ZrNbAl6 (Cmmm) by LAK -> average DOS within approximately ±0.2 eV of the Fermi level 0.245 states/eV per atom
tetragonal GeTe2 (I4/mmm, #139) by HSE06 -> calculated band gap 0.00 eV; vs observed: GeTe2 (phase not stated): optical gap = 0.81 eV (film, annealed at 160 °C, partly crystallised, Tauc plot)